Computed values

Formula	Symmetry	Method	Theoretical bandgap energy [eV]
Fe2PdB2	P4/mbm, no. 127	PBEsol+DMFT	0.00
Ni4GaSn2Sb	I4/mmm, no. 139	HSE06	0.00